Within r2SCAN, rhombohedral NaCa3RuO6 (R-3c, #167) (for T = 600 K) is found to have a lattice contribution to the thermal conductivity parallel to a of 2.4 W m-1 K-1, a lattice thermal conductivity along [010] of 2.4 W m-1 K-1 and a κ_lat (c axis) of 2.9 W m-1 K-1.